At the DFT-r2SCAN level, tetragonal LaPd4Sn6(001) surface [I-42m] (thickness t = 5.0 Å) shows a surface formation energy of 0.7 J m⁻².

At the DFT-HSE06 level, orthorhombic Ba3In2Ge2(100) surface [Immm] (thickness t = 6.7 Å) (remark: doubtful: it includes the strain energy of another functional's geometry) shows a surface formation energy of 0.7 J m⁻².

At the DFT-PBEsol level, monoclinic GdRuO4(001) surface [P21/c] (thickness t = 3.6 Å) (remark: not the ground state) shows a surface formation energy of 1.0 J m⁻².

According to DFT-r2SCAN, hexagonal KSrSb(10-10) surface [P63/mmc] (thickness t = 5.0 Å) has a surface formation energy of 0.9 J m⁻².

At the DFT-PBEsol level, the (100) surface of Zr2Co2Sn [Cmmm] (7.8 Å film) shows a surface formation energy of 1.9 J m⁻².

According to r2SCAN+rVV10, tetragonal Be2SnSiP4(100) surface [I-4] (thickness t = 7.8 Å) has a surface formation energy of 1.4 J m⁻².

At the DFT-r2SCAN level, orthorhombic TiBi2(100) surface [Fddd] (thickness t = 8.6 Å) shows a surface formation energy of 0.7 J m⁻².

At the DFT-r2SCAN level, trigonal Ga2BP3(11-20) surface [P3m1] (thickness t = 3.6 Å) shows a surface formation energy of 0.5 J m⁻².

At the DFT-PBEsol level, orthorhombic Sc2ZnN(001) surface [Cmcm] (thickness t = 4.4 Å) shows a surface formation energy of 1.4 J m⁻².

According to MACE-MPA-0 (machine-learned potential), the (100) surface of U2Ni2Sn [P4/mbm] (13.3 Å film) has a surface formation energy of 1.6 J m⁻².

According to MACE-MPA-0+D3(BJ) (machine-learned potential), orthorhombic RbBa2TaO5(100) surface [Immm] (thickness t = 8.1 Å) has a surface formation energy of 0.7 J m⁻².

According to BLYP, orthorhombic CoPd2(001) surface [Immm] (thickness t = 8.1 Å) (remark: doubtful: it includes the strain energy of another functional's geometry) has a surface formation energy of 1.1 J m⁻².

According to DFT-HSE06, orthorhombic Au6Ag5In(001) surface [Immm] (thickness t = 6.1 Å) (remark: doubtful: it includes the strain energy of another functional's geometry) has a surface formation energy of 1.0 J m⁻².

At the PBEsol+D3(BJ) level, tetragonal SrTe3(100) surface [P-421m] (thickness t = 11.6 Å) shows a surface formation energy of 0.7 J m⁻².

At the SCAN level, orthorhombic SbPS4(110) surface [C2221] (thickness t = 10.9 Å) (remark: doubtful: it includes the strain energy of another functional's geometry) shows a surface formation energy of -0.1 J m⁻².

According to DFT-PBEsol, the (110) surface of HfCoNiGa [F-43m] (4.2 Å film) has a surface formation energy of 1.8 J m⁻².

According to r2SCAN+D3(BJ)-ATM+SOC, the (11-20) surface of Pt2AuZn7 [P3m1] (8.5 Å film) (remark: doubtful: it includes the strain energy of another functional's geometry) has a surface formation energy of 1.2 J m⁻².

According to DFT-r2SCAN, the (001) surface of Zr2Sn [Pnma] (18.2 Å film) has a surface formation energy of 1.8 J m⁻².

According to DFT-PBEsol, the (100) surface of LaMnFeSi2 [I-4m2] (4.0 Å film) has a surface formation energy of 1.9 J m⁻².

At the DFT-r2SCAN level, orthorhombic Si3C2Ge(100) surface [Pmn21] (thickness t = 7.8 Å) shows a surface formation energy of 1.7 J m⁻².

According to DFT-PBEsol, the (110) surface of PtCu [Pmc21] (4.5 Å film) has a surface formation energy of 1.8 J m⁻².

According to DFT-PBEsol, the (100) surface of SrMnNiGe2 [I-4m2] (4.1 Å film) has a surface formation energy of 1.2 J m⁻².

According to PET-OMat-S (machine-learned potential), the (100) surface of plattnerite (PbO2) (thickness t = 12.5 Å) has a surface formation energy of 0.7 J m⁻².

At the DFT-r2SCAN level, the (11-20) surface of Hf2CSb [R-3m] (8.5 Å film) shows a surface formation energy of 1.7 J m⁻².